Crystal & System & Theory & Remark & Work function with the adsorbate [eV] \\
\hline
Mo(110), with half a layer of O in threefold hollows (2×1) & reacted imidazole (split into C3H3N2 (on Mo) and H (on Mo)), coverage 0.89 per nm² & r²SCAN on r²SCAN+rVV10 geometries & other products may be lower & 4.07 \\
bare (111)-oriented copper surface & reacted Si2Cl6 (split into Cl5Si2 (on Cu) and Cl (on Cu)), coverage 1.14 × 10¹⁴ cm⁻² & r²SCAN on r²SCAN+rVV10 geometries & other products may be lower & 5.06 \\
bare (0001)-oriented ruthenium surface & intact adsorbed SiMe3(OMe), coverage 0.99 × 10¹⁴ cm⁻² & r²SCAN on r²SCAN+rVV10 geometries & - & 3.66 \\
Ir(111) slab with a p(2×2) array of O adatoms in threefold fcc positions (¼ monolayer) & reacted AlEt3 (split into C4H10Al (on Ir and O) and C2H5 (on O)), coverage 0.98 × 10¹⁴ cm⁻² & r²SCAN on r²SCAN+rVV10 geometries & other products may be lower & 4.59 \\
bare NiSi(010), in the setting Pnma, whose b is the shortest axis & reacted H2Se (split into Se (on Ni and Si) and 2 × H (on Si)), coverage 0.89 per nm² & r²SCAN on r²SCAN+rVV10 geometries & the thin slab distorts; the surface is metastable, as it has a lower form; other products may be lower & 4.87 \\
bare NiAl(110) & intact adsorbed SiI4, coverage 1.08 per nm² & r²SCAN on r²SCAN+rVV10 geometries & at best metastable, as a reacted form is lower & 4.37 \\
bare (110)-oriented tungsten surface & reacted MoF6 (split into F4Mo (on W) and 2 × F (on W)), coverage 0.88 × 10¹⁴ cm⁻² & r²SCAN on r²SCAN+rVV10 geometries & other products may be lower & 5.16 \\
TiN(100) (clean surface) & intact adsorbed Zr(NMe2)4, coverage 0.86 × 10¹⁴ cm⁻² & r²SCAN on r²SCAN+rVV10 geometries & - & 2.43 \\